T2-MgAl<sub>2</sub>C<sub>2</sub> in P-3m1, trigonal; HSE06; least vertical distance from the electrons' band to the next, near its edge, in HSE06, up to 5 eV 2.05 eV
hexagonal Ba<sub>2</sub>Mg<sub>6</sub>Si<sub>3</sub> in P-62m, hexagonal; r2SCAN; density 2.93 g/cm³; energy above competing phases 49 meV/atom; cohesive energy 2.85 eV/atom; states at Fermi level 0.39 per eV per atom
Be2Sn2SbP3 in C2; r2SCAN; bulk modulus 71 GPa
rhombohedral Ga<sub>2</sub>Hf<sub>5</sub>N<sub>3</sub> in R-3m, rhombohedral, O as a dilute alloying solute; r2SCAN; heat of solution of O on N's site -4.24 eV; heat of solution of O on N's site at saturation 1.15 eV; change of volume by one atom of O on N's site 0.2 Å³
orthorhombic antimony tetroxide in Pnna, orthorhombic, (010) face; r2SCAN; ionization potential 5.69 eV
monoclinic RhV<sub>2</sub>S<sub>4</sub> in C2/m, monoclinic; r2SCAN+rVV10; density 5.00 g/cm³; energy above competing phases 40 meV/atom; cohesive energy 5.05 eV/atom; states at Fermi level 0.47 per eV per atom
tetragonal Pt<sub>5</sub>HgP in P4/mmm, tetragonal; RPBE (remark: +2.14 eV on another face); adsorption energy of C by RPBE 1.61 eV
CuAlTeSe in Cc; the study of doping limits (r2SCAN, against HSE06's band edges); n-type doping limit below the conduction-band bottom 1.19 eV; p-type doping limit above the valence-band top -0.12 eV; higher doping limit 1.19 eV